We ran DFT-r2SCAN on the S_O–Li_i pair in beta-Ga2O3 (charge state +1, at the O site coordinated by 3 Ga at 1.84–1.94 Å) (remark: such values missed their lab check) and found that its initial-state O 1s core-level binding energy shift relative to the pristine crystal for an atom 1.8 Å from the defect center is 0.48 eV, its initial-state O 1s core-level binding energy shift relative to the pristine crystal for an atom 2.0 Å from the defect center is 0.53 eV, its initial-state O 1s core-level binding energy shift relative to the pristine crystal for an atom 2.5 Å from the defect center is 0.21 eV, its initial-state O 1s core-level binding energy shift relative to the pristine crystal for an atom 2.9 Å from the defect center is 0.35 eV, its initial-state O 1s core-level binding energy shift relative to the pristine crystal for an atom 3.0 Å from the defect center is 0.57 eV and its initial-state O 1s core-level binding energy shift relative to the pristine crystal for an atom 3.4 Å from the defect center is 0.50 eV.
When a perfect crystal of bcc Mo (pulled normal to (332) at 0 K with the lateral lattice held and no shear, in its smallest cell, which allows no slip) is calculated with DFT-r2SCAN (remark: not checked against measurements), the theoretical strength σth (maximum normal stress in tension) is 45.8 GPa.
We ran HSE06 ΔSCF on r²SCAN+rVV10 geometries on a Si atom (bonded to 2 H and N, and to O of the surface) of intact adsorbed trisilylamine on bare monoclinic HfO2(-111) (coverage 0.76 per nm²) (remark: not checked against measurements; at best metastable, as a reacted form is lower) and found that its chemical shift of the silicon 2p3/2 binding energy relative to silicon bound to 3 H and N in SiH3(NSi2H6) vapour is -0.98 eV.
We ran r²SCAN on r²SCAN+rVV10 geometries on a free-standing La2O3 (0001) thin film of 4 cation layers (hexagonal, P-3m1) (2 excess O per face, as peroxide, per 53 Å² cell, 2×2 supercell, hkl referred to 3.9 × 3.9 × 6.1 Å) (remark: not checked against measurements) and found that its E_surf (mean of both faces, relative to the crystal and free O2 at 0 K) is 0.8 J/m², its energy referenced to the bulk hexagonal (P-3m1) phase and gaseous O2 at 0 K is 334.3 meV per cation, its energy of the peroxide-bearing film minus that of the bare film and the O2 consumed, per added O is 0.018 eV and its magnitude of the vacuum-level offset between the two faces is 0.00 eV.
When AlCl3* → AlCl2* + Cl* on F-precovered Al/Rh-terminated RhAl(110) (11.9 F/nm²) (supercell area of 1.01 nm²) is calculated with harmonic transition-state theory on RPBE//rev-vdW-DF2 (remark: the surface itself rearranges; the layer rearranges into a lower form than its reference; an adsorbed state may be short-lived; it may split as it lands; counts from the reactant's rearranged layer; may include a further rebuilding of the surface; may be too fast, as any rise to the separated fragments isn't counted; the reactant is unbound in this method, so this means little), the lg(k_fwd/s⁻¹) at 200 °C is 12.0, the lg(k_fwd/s⁻¹) at 300 °C is 12.1 and the lg(k_fwd/s⁻¹) at 400 °C is 12.2.
We ran DFT-PBEsol on Ir (fcc) sigma-3 (111)[1-10] symmetric tilt grain boundary containing Zn (A = 0.77 nm² per solute) (remark: only its sign in r2SCAN was checked against measurements) and found that its solute-induced change in the work of separation per solute atom in the Rice-Wang model, lowest-energy site on either fracture surface (negative = embrittling) is -0.49 eV.
When an O atom (bonded to 1 In and 3 Zn; 3.19 Å from the defect) at interstitial H (charge -1; as a hydroxyl; nearest metals Zn at 2.4 Å, Zn at 2.5 Å, In at 2.9 Å, Zn at 3.0 Å and In at 3.1 Å) in amorphous indium zinc oxide with an atomic In:Zn ratio of 1:2 is calculated with HSE06 on r²SCAN geometries (remark: such values missed their lab check; a learned potential made the glass; it may ionize in a larger cell; metals trap two of the electrons, and in HSE06 such forms are almost never as stable as charge +1; includes a lasting rearrangement of the glass), the ¹⁷O NMR quadrupolar coupling parameter C_Q is -2.71 MHz.
We ran transition-state theory on r²SCAN+rVV10 on the reaction Si-O + NH3 → Si-NH2 + H-O of one molecule with one Si-O bond in amorphous La2Si2O7 (at one 1.64 Å bond picked for a low product, with the attacked Si bonded to 4 O, and the leaving O to 1 Si and 2 La at angles of 86° and 165° to the bond) (remark: not checked against measurements; a learned potential made the glass; other bonds change too; includes the molecule's move from another atom, where it may react more easily; rough, as the saddle's unstable mode wasn't resolved; no tunnelling or back reaction) and found that its common logarithm of the preexponential factor A in s⁻¹ (T = 25 °C, zero-point contribution included) is 12.1, its common logarithm of the preexponential factor A in s⁻¹ (T = 400 °C, zero-point contribution included) is 12.0 and its common logarithm of the preexponential factor A in s⁻¹ (T = 900 °C, zero-point contribution included) is 11.9.
We ran r²SCAN on r²SCAN+rVV10 geometries on the reaction Si-H + H2 → Si-H + H2 of one molecule with one Si-H bond in amorphous hydrogenated silicon-rich nitride (SiN:H) with 13 atomic percent hydrogen (simulation cell Si52N56H16) (at the bond with the lowest-energy activated complex found) (remark: barely checked against measurements; the glass is a bond-switching model; probably about 0.2 eV too low, to judge by coupled cluster on molecules) and found that its activation barrier ΔE‡ referenced to the molecule's most stable precursor state at the bond is 1.91 eV.
When a Hf atom (bonded to 5 O at 2.07 to 2.17 Å and 1 Hf at 3.42 Å; 1.9 Å from the defect's centre; 5.0 Å into the amorphous HfO2 from the interface) at an O vacancy (charge 0; 3.2 Å into the amorphous HfO2 from the interface) in a stack of amorphous HfO2 on monolayer WS2 is calculated with HSE06 on HSE06+D3(BJ) geometries (remark: one small model of the interface), the net charge on Hf from ground-state IAO population analysis is 1.27 e.
When anatase-phase TiO2 (space group I41/amd) with 6.25% of the Ti atoms replaced by Ce (1.8×10²¹ cm⁻³) (periodic neutral impurities, r2SCAN lattice of the undoped host, spin-orbit coupling neglected) is calculated with LAK on r²SCAN geometries (remark: not checked against measurements), the root-mean-square matrix element for electron scattering by dopants, multiplied by the cell volume, at wavevector transfer 0.66 Å⁻¹ and 0.12 eV from the band edge is 62 eV Å³.
We ran HSE06 on r²SCAN geometries on Si3Ge (space group P-4m2) in which Te replaces 3.12% of the Ge atoms (3.8×10²⁰ cm⁻³) (ordered alloy, periodically repeated neutral dopants, lattice constants fixed at the undoped r2SCAN values, no SOC) (remark: this method missed its lab check) and found that its theoretical Eg(doped) − Eg(undoped), taken between host-like band edges is -0.282 eV.